Simulation summary

formula	symmetry	system	functional	remark	result
gas-phase dissociation RuCpEt(CO)⁺ → RuEt(CO)⁺ (rearranged) + Cp	-	-	ωB97M-V//ωB97X-D3(BJ)	not checked against measurements; a ground state's spin is unsure	dissociation energy at 0 K 4.00 eV
reaction Al(CH3CH(CH2)CH3)3* → Al(CH3CH(CH2)CH3)2* + CH3CH(CH2)CH3* on Al-terminated θ-CuAl2(001)	-	-	rev-vdW-DF2	this method puts whole depositions too far uphill	reaction energy (each species adsorbed separately) -0.23 eV
gaseous Pd(CO)3	-	name: tricarbonylpalladium	B2GP-PLYP-D3(BJ)//ωB97X-D3(BJ)	not checked against measurements	vertical ionization energy 9.38 eV; adiabatic ionization energy 8.56 eV; vertical electron affinity 0.66 eV; adiabatic electron affinity 0.87 eV; anion vertical detachment energy 0.93 eV
tetragonal CuAuSn	I4/mmm	r2SCAN-optimized geometry	LAK	-	ballistic conductance per area (across the (001) plane) 0.502 ×10¹⁵ S/m²; ballistic conductance per area (across the (100) plane) 0.750 ×10¹⁵ S/m²; ballistic conductance per area (across the (110) plane) 0.718 ×10¹⁵ S/m²; ballistic conductance per area (across the (101) plane) 0.749 ×10¹⁵ S/m²; ballistic conductance per area (across the (111) plane) 0.719 ×10¹⁵ S/m²
reaction CH2CH(CH2)O* + O* → CH2CH(CH)O* + OH* on the Rh(211) surface	-	-	optB88-vdW//rev-vdW-DF2	the same calculation in rev-vdW-DF2 missed its lab check	activation barrier from the separately adsorbed reactants 1.20 eV
H-terminated Si0.5Ge0.5(100)-(2×1) (one H per dimer atom)	-	surface Ge atom (bonded to H and 2 Ge, and to N of the adsorbate; level with the adsorbate-free surface's top heavy atom) beside reacted NF3 (split into F2N (on Ge) and F (on Si)), surface concentration Γ = 0.82 nm⁻²	PBEsol ΔSCF on r2SCAN+rVV10 geometries	one random arrangement of the alloy; a 3p hole stands in for the 3d one; other products may be lower	core-level Ge 3d5/2 binding energy (from the vacuum level of the adsorbate-free surface, calibrated to one measured line) 34.24 eV; core-level Ge 3d5/2 binding-energy shift (relative to the substrate's own line) 0.56 eV
AlN(10-10), with one NH2 on each top Al and one H on each top N	-	band of the symmetric Si-C stretch of CH3 bonded to Si (mixed with the wag of NH2 bonded to Al; one mode per cell) at the reacting site after the step N-H* + SiMe3(NMe2) → N-SiMe3* + HNMe2, 0.9 nm² cell	r2SCAN+rVV10	not checked against measurements; the product may have lower forms; less sure, as it couples to atoms that were held	infrared intensity (per cell, field normal to the surface) 0.4 km/mol
CF2C(O)O on Cu(111)	-	-	r2SCAN+rVV10//rev-vdW-DF2	the same calculation in rev-vdW-DF2 missed its lab check	formation energy (against H2O(g), CH4(g), HF(g) and H2(g)) 4.96 eV
Lu5Ir2	C2/c	r2SCAN structure, axes b < c < a	LAK + Boltzmann transport with a constant mean free path	not checked against measurements	transverse orbital magnetoresistance Δρ/ρ (averaged over three axes, with field times mean free path at 100 T nm) 3.5 %; transverse orbital magnetoresistance Δρ/ρ (averaged over three axes, with field times mean free path at 1000 T nm) 73 %; longitudinal orbital magnetoresistance Δρ/ρ (averaged over three axes, with field times mean free path at 100 T nm) 1.9 %; longitudinal orbital magnetoresistance Δρ/ρ (averaged over three axes, with field times mean free path at 1000 T nm) 37 %
a single Ru adatom on Mo(110) with W in a quarter of its top layer	-	-	r2SCAN+rVV10	the added element's arrangement is assumed	distance to the nearest Mo atom (at its lowest site) 2.37 Å; height above the clean surface's outermost atom (at its lowest site) 1.79 Å; Bader charge (at its lowest site) -0.63 e; magnitude of its Hirshfeld spin moment (at its lowest site) 0.00 μB
β-Si3N4	-	Ga replacing Si, charge 0, spin 1/2, about Cs symmetry, nucleus: N with 2 Si at 1.77 Å and 1 Ga at 1.95 Å, with the most spin	HSE	-	principal ¹⁴N hyperfine value (smallest in size) -7.68 MHz; principal ¹⁴N hyperfine value (middle in size) -8.23 MHz; principal ¹⁴N hyperfine value (largest in size) 97.0 MHz; core-polarization part of the isotropic ¹⁴N hyperfine coupling -35.0 MHz
O in place of one Co atom 4.3 Å below the Co/Si-terminated CoSi(100) surface	-	O relaxes off the site	rev-vdW-DF2	this method missed its lab check on pure metals; the clean slab may be magnetic	substitution energy (O taken from gaseous H2O minus H2, Co returned to ferromagnetic solid Co) 2.92 eV
freestanding Hf0.5Zr0.5O2 membrane with (001) faces and 6 cation layers, derived from the polar oIII polymorph (Pca2_1)	-	polar axis c, Hf and Zr in alternate planes, 1×2 cell, with 2 × (OH⁻ added on the positive face and H⁺ added on the negative face), doped with 1 Ge for Hf per 53 Å² cell, dopants in the outermost cation layer at the polarization's negative face	r2SCAN on r2SCAN+rVV10 geometries	not checked against measurements; includes a lasting rearrangement of the host; sensitive to the arrangement of H	change on doping in the vacuum-level step (polarization's positive face minus polarization's negative face) -1.30 eV
SiMeCl3 adsorbed on α-cristobalite SiO2(101) with 2.4 OSiMe3 and 2.4 OH per nm²	-	molecular adsorbate, areal density 0.61 nm⁻²	r2SCAN+rVV10	one of several forms of this termination	net Bader charge on the adsorbate 0.00 e; vacuum level shift on adsorption 0.26 eV
gas-phase dissociative ionization e⁻ + RhCp(cod) → Rh(cod)⁺ + Cp + 2 e⁻	-	cod: 1,5-cyclooctadiene	r2SCAN-D4//ωB97X-D3(BJ)	not checked against measurements	thermochemical threshold energy at 0 K 9.80 eV
boron-doped wurtzite AlN (8.33% of cation sites)	-	(0001) film, +3% biaxial strain, one Al44B4N48 SQS	r2SCAN+rVV10	not checked against measurements	longitudinal sound speed along c at open circuit 10.62 km/s
cubic In2O3	-	Sc replacing In, 6-coordinate In site, mean In–O bond length 2.19 Å, spin-only moments 1 μB (charge +1) and 0 μB (charge 0)	HISS	such values missed their lab check	effective phonon energy (charge +1, along the +1/0 configuration coordinate) 28 meV; relaxation energy (charge 0, from the geometry of charge +1) 1.44 eV; Huang Rhys factor (charge 0, from the geometry of charge +1) 38; effective phonon energy (charge 0, along the +1/0 configuration coordinate) 35 meV; emission width at 0 K (electron capture at charge +1) 0.54 eV
Sc on the Ti site at the 180° ferroelectric domain wall on the (100) plane in tetragonal PbTiO3	-	a and b constrained to SrTiO3 substrate values, total defect charge q = -1, defect at x, y, z = (0.5, 0.5, 0.5) in the non-polar parent phase cell, one per 65 Å² of wall area	LDA on r2SCAN+rVV10 geometries	not checked against measurements; uncorrected for its images' field, which can attract the wall	binding energy to the wall (positive if they attract) 0.111 eV; size of its energy difference between the two domains 0.001 eV
one Co atom on free-standing pristine monolayer WSe2 in the 1H phase, under 2% biaxial tension	-	initial adsorption site, periodic layer of 81 atoms per supercell	r2SCAN+rVV10	-	highest filled level relative to the vacuum (on the atom's side) -4.48 eV; lowest empty level relative to the vacuum (on the atom's side) -3.85 eV
vitreous GeS2	-	one Ar atom, transition state with closest guest–host pair Ar···S at 3.23 Å, in one cell's bottleneck centred 2.17 Å from the nearest atom of the glass without the guest	r2SCAN+rVV10	a learned potential made the glass; the top is approximate, as no saddle converged	Bader charge of Ar -0.03 e; largest displacement of an atom of the glass 1.41 Å; strain energy of the glass 0.51 eV
cleavage of the Nb(SH)3–SH bond in gas-phase Nb(SH)4	-	-	B2GP-PLYP-D3(BJ)//ωB97X-D3(BJ)	not checked against measurements	bond dissociation energy at 0 K 3.62 eV
wurtzite GaN co-doped with Ca (4.17% of cation sites) and Nb (2.08% of cation sites)	-	zero stress, single Ga45Ca2NbN48 SQS, monodomain state	r²SCAN	not checked against measurements	piezoelectric constant e33 0.80 C/m²; piezoelectric constant e31 -0.40 C/m²; piezoelectric constant e15 -0.28 C/m²; piezoelectric constant e31,f of a clamped film -0.63 C/m²
amorphous indium gallium zinc oxide with an atomic ratio of In:Ga:Zn = 3:1:2	-	In atom (bonded to 6 O at 2.07 to 2.25 Å), defect-free, melt-quenched sample 5	r2SCAN with semicore states	such values missed their lab check, which had only other elements; a learned potential made the glass	quadrupole coupling C_Q of ¹¹⁵In -215 MHz
Os	P63/mmc	free-standing 4.97 nm thick (0001) film, 23 atomic layers	RPBE on rescaled r2SCAN geometries	this method missed its lab check on elements' work functions	work function 5.15 eV
Ta((CH3)3CN)(HN(CH3)2)(N(CH3)2)2(NH) adsorbed on N-terminated ε-TaN(10-11)	-	-	optB88-vdW//rev-vdW-DF2	the same calculation in rev-vdW-DF2 missed its lab check	formation energy (against Ta(s), CH4(g), NH3(g) and H2(g)) 2.23 eV
Pca2₁ Hf0.5Zr0.5O2 with 3.12% Mg on cation sites, compensated by vacancies on 1.56% of O sites	-	fully relaxed, one Zr16Hf15MgO63 SQS, uniform switching through the tetragonal P4_2/nmc structure	r²SCAN	not checked against measurements	switching barrier 48.8 meV per formula unit; energy of the reversed state relative to the start, with the dopants left in place 10.4 meV per formula unit; spontaneous polarization (half the charge switched along c) 47.9 μC/cm²
(10-10)-oriented wurtzite ZnO with H adsorbed on its bare surface to an areal density of 6.0 nm⁻²	-	removal of one surface atom as H2O(g), 1.34 nm² supercell	r2SCAN+rVV10	not checked against measurements; an upper bound	removal energy (at the easiest site found, with any ligands taken from the surface) 1.51 eV
perovskite CaTiO3 with 1 Al for Ti and 1 interstitial H in 8 formula units	-	lowest arrangement found, stress-free, space group P1, pseudocubic axes a ≤ b ≤ c	PBEsol on r2SCAN+rVV10 geometries	not checked against measurements	mean Born effective charge of Al along a 3.95 e; mean Born effective charge of Al along b 3.98 e; mean Born effective charge of Al along c 3.49 e; mean Born effective charge of O along a -2.92 e; mean Born effective charge of O along b -2.92 e; mean Born effective charge of O along c -2.89 e
gas-phase dissociation MoCl3(OiPr) → MoCl2(OiPr) + Cl	-	-	B2GP-PLYP-D3(BJ)//ωB97X-D3(BJ)	not checked against measurements	bond dissociation energy at 0 K 3.49 eV
unsupported 8-cation-layer slab model of the (01-12) surface of α-Al2O3 (corundum, R-3c)	-	indexed with a = 4.8 Å, b = 4.8 Å, c = 13.0 Å, coverage of 2 HF per 24 Å² on each surface	PBEsol on r2SCAN+rVV10 geometries	not checked against measurements; sensitive to the arrangement of H	magnitude of the difference between its faces' vacuum levels 0.00 eV
rock-salt MgO	-	H interstitial, charge 0, spin 1/2, about Td symmetry, nucleus: Mg with 1 H at 1.87 Å and 6 O at 2.08 to 2.19 Å, 1.87 Å from the atom with the most spin, mean of 4 alike	PBEsol on HSE06 geometries	this charge is never the stable one	quadrupole coupling eQVzz/h of ²⁵Mg -1.41 MHz; net spin on the atom (in its Voronoi cell) 0.002 electrons
oxygen vacancy in amorphous InGaZnO4 (cooling rate 3 K/ps)	-	168-atom supercell, sample 3, E_F at the CBM, referenced to ½O2	HSE	a learned potential made the glass; not checked against measurements	lowest formation energy plus long-range migration barrier (charge +2) 3.51 eV